Relaxed structures from a DFT study of an N vacancy near the interface of amorphous Al2O3 on amorphous Si3N4

They can include metastable forms and reference structures, such as a clean host or a free molecule. Learned potentials proposed many of the starting structures, and made any amorphous part.

A periodic cell (Al104N143O156Si108, charge +2, net moment 1 μB), relaxed in HSE06:
511
Lattice="11 11 0 -11 11 0 0 0 22.616" pbc="T T T"
Si 0.867 17.183 0.132
Si 0.871 6.185 0.188
Si -5.135 12.088 0.178
Si 5.845 12.138 0.221
N 6.602 13.686 0.21
O 0.097 15.728 0.23
O 0.136 4.715 0.269
N 4.537 4.834 0.272
N -4.377 13.64 0.284
N 4.521 15.852 0.269
N -0.23 1.915 0.432
N -0.281 12.912 0.428
N 0.112 10.232 0.458
O 0.026 18.518 0.5
N 0.142 21.23 0.454
O -0.008 7.512 0.613
Si -0.872 8.884 0.673
Al -8.992 9.883 0.741
Si 5.994 15.2 0.742
Si -0.85 19.879 0.721
N 2.327 3.192 0.807
Al 2.017 9.889 0.75
N 2.28 14.211 0.772
Si -4.994 15.194 0.773
Al -2.176 2.369 0.964
Al -2.233 13.377 0.972
O -2.506 11.577 1.083
O 8.631 11.571 1.107
Si -7.793 12.708 1.071
Si 3.181 12.739 1.062
N 2.206 6.018 1.203
N 2.188 17.013 1.171
Si 3.169 4.608 1.284
N -4.294 9.311 1.295
N 1.98 11.606 1.319
Si 3.142 15.602 1.267
Si 3.306 7.312 1.413
N 6.92 9.144 1.383
N -8.988 11.585 1.382
Si 3.286 18.295 1.385
Si 0.332 0.643 1.526
Si 0.329 11.665 1.518
N -2.235 6.053 1.633
N -2.221 17.043 1.677
N 6.094 11.594 1.806
N -8.547 8.651 2.014
N 2.476 8.675 2.025
Si -3.151 10.39 1.968
Si 7.518 10.712 1.982
N -1.712 9.144 2.188
N -4.57 4.686 2.32
N -4.552 15.665 2.343
N -1.465 19.97 2.281
N -6.325 7.027 2.393
N 4.692 7.003 2.387
Si -5.173 8.372 2.485
Si 5.849 8.363 2.51
N -6.842 12.816 2.534
N 4.043 12.879 2.54
Si -2.859 4.754 2.644
Si -2.329 7.468 2.612
Si -2.369 18.503 2.624
N -2.161 3.187 2.675
N -2.17 14.154 2.686
Si -2.84 15.744 2.674
N 3.725 4.463 2.96
Si 4.91 11.413 3.035
N 3.674 15.488 2.957
N -6.211 9.606 3.09
N 4.82 9.606 3.099
Si 5.087 16.457 3.146
N -0.041 0.302 3.162
Si 5.129 5.475 3.172
N -0.063 11.331 3.152
N -3.901 7.533 3.291
N 7.066 7.497 3.336
Si -6.441 11.319 3.322
Si -7.854 9.197 3.46
Si 3.184 9.303 3.457
Si 9.71 10.119 3.596
N -2.91 10.799 3.636
N 8.113 10.794 3.631
Si -1.274 10.195 3.659
Si -7.566 13.938 3.711
Si 3.372 13.941 3.713
N -8.097 10.929 3.936
N 2.846 10.964 3.901
N 1.743 2.493 3.962
N -1.386 7.297 3.964
N 1.682 13.529 3.969
N 0.365 4.915 4.083
Si -9.653 11.84 4.076
Si 1.35 11.861 4.077
N 0.355 15.96 4.147
N -1.625 18.196 4.099
Si -2.12 3.125 4.426
N -2.566 5.052 4.403
Si -2.14 14.11 4.442
N 5.625 11.734 4.539
N -2.57 15.948 4.458
Si -0.818 5.854 4.635
N -5.4 11.706 4.567
Si -3.799 6.459 4.678
Si -0.875 16.828 4.717
Si -3.73 17.465 4.702
N -5.319 5.668 4.766
N -5.278 16.657 4.787
Si 0.735 3.575 4.954
Si -3.786 11.456 4.981
Si 7.23 11.457 4.965
Si 0.705 14.592 4.981
N -8.256 8.765 5.104
N 2.762 8.809 5.111
N -0.936 9.532 5.178
N -0.95 20.49 5.16
N -3.325 13.19 5.288
N 7.693 13.225 5.275
N -6.941 13.798 5.345
N 4.025 13.801 5.34
N -0.743 2.803 5.472
N -0.764 13.797 5.493
Si -1.638 7.992 5.559
Si 2.736 10.501 5.598
Si -1.701 18.993 5.646
Si -8.255 10.443 5.667
N -9.801 11.198 5.676
N 1.182 11.26 5.696
N -3.345 7.512 5.927
Si -6.082 12.418 5.942
Si 4.903 12.403 5.892
N -3.396 18.486 6.019
N -0.727 6.693 6.168
N -0.76 17.693 6.229
N -3.776 10.32 6.327
N 7.219 10.327 6.332
Si 5.221 5.549 6.413
Si -0.096 10.445 6.389
Si 5.194 16.529 6.408
Si -0.118 21.408 6.353
N 1.516 3.732 6.487
Si 2.962 7.842 6.478
N 1.494 14.73 6.517
Si 2.933 18.792 6.476
N -7.157 11.289 6.631
N 3.832 11.29 6.617
Si 3.185 3.459 6.686
N -6.378 7.241 6.694
N 4.639 7.253 6.719
Si 3.164 14.442 6.692
Si -3.804 13.922 6.818
Si 7.19 13.919 6.799
N 3.802 4.972 7.037
N 9.756 11.518 7.022
N 3.783 15.959 7.045
Si -3.798 8.677 7.064
Si 7.165 8.691 7.093
N -1.252 11.52 7.054
Si -0.952 2.181 7.158
N 1.852 6.738 7.219
N -4.922 12.647 7.196
N 6.062 12.654 7.169
Si -0.951 13.184 7.176
N 6.288 15.398 7.238
N 1.834 17.715 7.238
N -4.709 15.389 7.259
Si 0.172 6.506 7.55
Si -2.625 10.702 7.543
Si 8.382 10.705 7.529
N -2.198 9.002 7.648
N 8.803 9 7.636
N 0.46 9.429 7.629
Si 0.154 17.497 7.588
N 0.448 20.421 7.621
N -2.365 2.894 7.805
N -7.827 8.994 7.783
N 3.195 8.991 7.831
N -2.364 13.898 7.822
Si 0.891 3.928 8.115
N -7.49 13.534 8.11
N 3.502 13.529 8.12
Si 0.882 14.926 8.146
Si 2.946 5.848 8.234
Si -6.444 8.014 8.214
Si 4.561 8.01 8.244
Si -7.462 11.845 8.233
Si 3.539 11.835 8.218
Si 2.937 16.832 8.25
N 0.27 2.384 8.45
N -0.299 5.071 8.441
N -4.811 8.43 8.527
N 0.264 13.38 8.476
N -0.306 16.067 8.486
N 6.183 8.45 8.567
Si -0.831 8.859 8.617
Si -9.176 9.654 8.625
Si 1.839 9.653 8.639
Si -0.838 19.858 8.62
N -8.947 11.323 8.807
N 2.059 11.322 8.82
Si -4.722 12.124 8.84
Si 6.275 12.122 8.81
N -0.327 7.358 8.949
N -3.382 11.043 9.044
N 7.627 11.052 9.032
Si -4.953 15.078 9.035
Si 6.044 15.077 9.018
N -0.33 18.364 8.982
N 2.158 4.601 9.051
N 2.154 15.596 9.079
N 3.825 6.891 9.385
N -6.221 11.499 9.381
N 4.784 11.488 9.37
N 3.82 17.904 9.364
Si -2.7 3.26 9.467
N 6.712 13.564 9.549
Si -2.697 14.265 9.484
Si 3.27 3.436 9.585
N -3.49 4.826 9.565
N -4.284 13.566 9.574
Si 3.272 14.426 9.593
N -3.489 15.829 9.586
Si 1.188 1.541 9.671
Si 1.195 12.534 9.684
Si -0.408 6.024 9.935
N -1.082 9.787 9.97
N -6.329 15.317 9.999
N 4.673 15.322 9.986
Si -0.414 17.03 9.968
N -1.085 20.799 9.964
Si -4.805 8.444 10.274
Si 6.193 8.45 10.303
N 1.608 9.146 10.266
N 1.609 20.151 10.255
Si -2.611 10.329 10.434
Si 8.386 10.34 10.431
N 2.343 2.453 10.616
N 2.35 13.446 10.63
Al -7.927 8.124 10.692
Al 3.074 8.123 10.704
N -1.642 3.084 10.806
O -4.698 6.756 10.825
O 6.302 6.759 10.849
N -6.299 9.111 10.809
N 4.701 9.113 10.847
N -1.642 14.083 10.822
Si -3.328 5.749 10.89
O -1.775 6.18 10.909
Si -6.418 10.852 10.946
Si 4.59 10.858 10.943
Si -3.331 16.75 10.914
O -1.778 17.183 10.941
Si 0.302 21.053 10.948
N 0.274 0.842 10.963
Al 4.575 5.811 11.046
Si 0.303 10.048 10.955
N 0.275 11.836 10.971
Al 4.58 16.81 11.038
O 0.722 5.909 11.053
O 0.725 16.917 11.075
N -3.526 9.051 11.191
N 7.478 9.063 11.204
Si -1.158 1.612 11.558
Si -1.157 12.606 11.563
N -2.347 11.441 11.662
N 8.653 11.448 11.662
O 3.44 6.904 11.946
O -7.748 11.118 11.913
O 3.264 11.112 11.929
O 3.445 17.905 11.93
N -5.322 11.424 12.128
N 5.682 11.438 12.126
Al -8.351 12.767 12.305
Al 2.657 12.762 12.316
Al -1.764 4.021 12.405
O -3.331 4.99 12.427
O -0.013 9.591 12.426
Al -1.769 15.014 12.424
O -3.335 15.984 12.447
O -0.014 20.592 12.418
O 4.964 5.175 12.812
Al 0.944 5.805 12.757
O 4.965 16.175 12.798
Al 0.942 16.8 12.775
Al -3.641 11.31 12.887
Al 7.36 11.313 12.89
Al -3.695 8.464 12.971
Al 7.299 8.472 12.983
O -7.013 13.768 13.088
O 3.993 13.769 13.09
O -1.186 2.34 13.172
O -1.185 13.328 13.18
O -0.432 4.718 13.255
O -0.431 15.708 13.267
O 1.988 4.449 13.353
Al -6.239 10.233 13.406
Al 4.738 10.241 13.39
Al -5.657 12.753 13.432
Al 5.348 12.754 13.439
O 1.991 15.443 13.356
Al -6.696 7.25 13.466
O -4.834 7.242 13.466
O 6.163 7.247 13.481
Al 4.301 7.258 13.48
O 1.425 1.716 13.707
O 1.131 7.192 13.709
Al -1.064 9.722 13.718
O 1.43 12.704 13.711
O 1.14 18.192 13.715
Al -1.067 20.728 13.711
Al -4.507 5.494 13.81
O -2.123 8.268 13.804
Al -4.509 16.498 13.828
O -2.125 19.274 13.809
Al 0.626 3.375 13.919
Al 3.679 4.408 13.944
O -7.066 8.857 13.898
O 3.927 8.864 13.916
O -4.38 9.847 13.897
O 6.616 9.857 13.9
O -3.922 12.776 13.921
O 7.082 12.782 13.927
Al 0.632 14.363 13.918
Al 3.684 15.405 13.941
O -2.259 10.908 14.246
O 8.743 10.914 14.248
O -6.518 11.582 14.486
O 4.481 11.584 14.489
O 3.811 6.171 14.787
Al -2.2 12.712 14.831
Al 8.797 12.718 14.838
O 3.817 17.167 14.774
O 0.272 9.855 14.895
O 0.273 20.864 14.886
Al 0.882 8.191 15.023
Al -10.009 11.539 15.041
Al 0.994 11.53 15.048
Al 0.876 19.199 15.021
O -3.142 5.97 15.085
O 5.949 15.282 15.148
O -3.141 16.975 15.094
O -5.044 15.288 15.167
Al -2.182 7.419 15.398
Al -2.187 18.428 15.406
O -2.256 3.431 15.497
O -2.259 14.42 15.49
Al -3.534 10.263 15.556
Al 7.465 10.266 15.56
O -0.501 1.264 15.71
O 0.548 3.587 15.698
O 3.386 3.689 15.672
O -0.503 12.25 15.711
O 0.551 14.561 15.693
O 3.386 14.681 15.664
O -0.474 7.384 15.965
O -0.477 18.394 15.961
O -8.675 11.134 16.106
O 2.325 11.123 16.116
Al -3.548 4.569 16.177
O 2.189 8.274 16.21
Al -6.755 11.266 16.2
Al 4.248 11.255 16.205
Al -3.532 15.575 16.193
Al 3.094 17.762 16.23
O 2.193 19.281 16.194
Al 3.105 6.763 16.252
O -2.892 8.771 16.333
O 8.102 8.775 16.341
O -2.84 11.862 16.421
O 8.158 11.868 16.426
O -4.976 10.679 16.457
O 6.024 10.681 16.461
Al -6.051 14.47 16.512
Al 4.946 14.459 16.505
O 1.759 5.687 16.634
Al -0.939 14.569 16.644
O 1.749 16.68 16.592
Al -0.94 3.582 16.655
Al 1.972 3.932 16.702
Al 1.971 14.929 16.69
O -6.115 12.764 16.882
O 4.876 12.757 16.892
Al 0.172 6.296 17.202
Al 0.159 17.282 17.179
Al -8.685 9.72 17.258
Al 2.314 9.715 17.275
Al -4.383 12.308 17.28
Al 6.612 12.301 17.293
O -1.226 16.18 17.339
O -1.216 5.193 17.378
Al -1.099 11.805 17.355
Al 9.907 11.81 17.355
O -4.179 14.189 17.369
O 6.808 14.191 17.352
O -4.207 5.671 17.564
O -7.035 10.116 17.586
O 3.966 10.109 17.599
O -4.203 16.667 17.581
O 4.144 17.817 17.642
O 4.155 6.817 17.662
O -1.412 2.489 17.965
O -1.414 13.484 17.964
O -1.479 10.203 18.098
O 9.543 10.199 18.071
O -6.448 15.15 18.114
O 4.543 15.157 18.096
Al -5.165 6.964 18.222
Al 5.849 6.966 18.239
Al -2.812 8.947 18.211
Al 8.197 8.956 18.229
O 1.505 3.413 18.325
O -4.642 8.6 18.305
O 6.36 8.602 18.313
O 1.491 14.418 18.317
O 0.472 0.805 18.375
O 0.465 11.797 18.367
O 1.309 9.258 18.609
Al -5.585 10.104 18.6
Al 5.415 10.1 18.621
O 1.323 20.268 18.596
Al 6.306 15.323 18.741
O 0.772 6.435 18.843
O -2.041 7.45 18.828
O -4.28 11.379 18.825
O 6.708 11.382 18.844
Al -4.693 15.317 18.758
O 0.806 17.428 18.798
O -2.037 18.444 18.834
Al -1.798 5.752 19.343
Al 3.656 6.222 19.299
Al -0.036 10.287 19.296
Al 3.642 17.204 19.273
Al -0.041 21.282 19.281
Al 1.476 1.911 19.423
Al 1.466 12.906 19.416
Al -1.829 16.771 19.385
Al -1.795 3.143 19.524
Al -1.802 14.161 19.512
O -3.085 4.461 19.599
Al 4.01 14.363 19.648
O -3.095 15.468 19.619
O -7.733 12.791 19.709
O 3.253 12.787 19.701
Al -6.992 14.375 19.668
O -0.658 4.447 19.792
O -5.648 6.148 19.828
O -0.669 15.472 19.771
Al 1.258 18.814 19.841
Al 1.09 4.807 19.947
O 5.362 6.157 19.851
Al 1.257 7.822 19.877
Al 1.089 15.796 19.907
O 2.933 4.801 19.991
O 3.067 7.717 19.997
O 2.934 15.781 19.98
O 3.069 18.707 19.98
O -3.036 9.431 20.137
O 7.993 9.439 20.106
O -6.482 10.155 20.142
O 4.521 10.157 20.16
O -5.305 14.418 20.22
O 5.696 14.42 20.188
Al -3.083 11.302 20.255
Al 7.897 11.283 20.299
O -0.153 8.784 20.441
O -2.878 13.091 20.37
O 8.117 13.078 20.369
O -0.14 19.778 20.406
O -1.218 11.245 20.474
O 9.789 11.252 20.468
Al -1.8 8.159 20.59
Al -1.789 19.178 20.611
O -9.59 11.532 20.718
O 1.396 11.512 20.7
O 1.064 3.147 20.942
Al -7.676 11.333 20.938
O 1.013 14.122 20.918
Al 3.332 11.34 20.954
O -1.906 6.437 21.071
Al -6.916 8.691 21.145
O 1.126 17.297 21.146
O -1.923 17.447 21.098
O 1.111 6.333 21.201
Al 4.101 8.697 21.171
Al -3.78 14.401 21.24
Al 7.216 14.394 21.212
O -5.114 8.081 21.446
O 5.912 8.09 21.487
Al -0.063 0.508 21.707
O -4.249 11.081 21.713
Al -0.059 11.521 21.703
Al -5.689 6.322 21.814
Al 5.331 6.332 21.847
O 6.756 11.067 21.798
O -8.119 9.763 21.882
O 2.869 9.76 21.881
Al -3.969 9.273 22.041
O -4.17 5.267 22.198
Al 7.07 9.243 22.17
O -4.159 16.237 22.217
O -2.211 3.731 22.29
O -2.168 8.738 22.301
O -2.224 14.727 22.303
O -2.116 19.78 22.294
N -6.79 12.173 22.397
N 4.196 12.194 22.401
Al -2.307 5.482 22.496
O -7.096 7.445 22.478
O 3.907 7.439 22.487
Al -2.278 16.485 22.538
Si 0.823 3.24 22.592
Si 0.776 14.245 22.571
